compound & space group & system & method & remark & result & experiment \\
\hline
L12-ordered CrPt$_3$ & - & - & PET-OMat-S (machine-learned potential) & - & E$_f$ -0.26 eV/atom & - \\
CoFeAl$_4$ & P4/mmm, tetragonal & - & r²SCAN & - & density of states N(E) averaged over approximately E$_F$ ± 0.4 eV 0.191 states/eV per atom; near-E$_F$ spin polarization 70.85 %; maximum site-projected spin moment 0.921 μB & - \\
Pt2Ag & P-3m1 & - & r²SCAN & - & calculated bandgap energy 0.00 eV & - \\
PtSi2 & Fm-3m & - & SCAN & doubtful: it includes the strain energy of another functional's geometry & E$_f$ -0.59 eV/atom & - \\
Ti$_2$ON & P-62m, hexagonal & 2 + 2 superlattice & PBEsol & - & density of states N(E) averaged over approximately E$_F$ ± 0.4 eV 0.500 states/eV per atom & - \\
UAuSn & P6$_3$/mmc, hexagonal & - & HSE06 & - & calculated bandgap energy 0.00 eV & band gap = 0 eV (CaIn2 type, metallic, no gap) \\
Sc$_4$RuCuAgGa & R3m, rhombohedral & 1 + 1 superlattice & r²SCAN & - & theoretical density 6.014 g/cm³; nearest-neighbor distance averaged over all atoms 2.784 angstrom; cell length a 4.665 angstrom; c 22.94 angstrom; average distance from Cu to its 14 nearest neighbors 3.035 angstrom; average distance from Ag to its 14 nearest neighbors 3.069 angstrom & - \\
La$_4$PTeSe$_2$ & P2/m, monoclinic & - & r²SCAN & - & cell length a 7.533 angstrom; lattice constant b 4.357 angstrom; c 7.678 angstrom; theoretical density 6.086 g/cm³; nearest-neighbor distance averaged over all atoms 3.045 angstrom; angle between the a and c axes of the conventional cell 109.2 degrees & - \\
Ba$_2$Sr$_3$Pd & Immm, orthorhombic & - & r²SCAN & - & cell length a 4.503 angstrom; lattice constant b 6.053 angstrom; c 22.51 angstrom; theoretical density 3.486 g/cm³; nearest-neighbor distance averaged over all atoms 3.492 angstrom; average distance from Pd to its 6 nearest neighbors 3.042 angstrom & - \\
ordered GaP$_{0.5}$As$_{0.5}$ & Cm, monoclinic & - & GFN1-xTB (tight binding) & - & V/N 23.2 A^3/atom & - \\
VRh & Cmmm & - & MS1 & - & density of states N(E) averaged over approximately E$_F$ ± 0.4 eV 0.683 states/eV per atom & - \\
TlRbLi$_2$TeSe & Pm, monoclinic & 2 + 2 superlattice & MACE-MPA-0 (machine-learned potential) & - & E$_f$ -0.95 eV/atom & - \\
Cu$_3$In & P6$_3$/mmc, hexagonal & - & PBEsol & - & density of states N(E) averaged over approximately E$_F$ ± 0.4 eV 0.306 states/eV per atom & - \\
M-type LuTaO$_4$ & C2/c, monoclinic & - & r²SCAN & - & calculated bandgap energy 4.62 eV & - \\
CsAuSeS & P2/m, monoclinic & 4 + 4 superlattice & MS1 & doubtful: it includes the strain energy of another functional's geometry & E$_f$ -0.68 eV/atom & - \\
Sr$_2$HgSn & P4/mmm, tetragonal & - & HSE06 & - & calculated bandgap energy 0.00 eV & - \\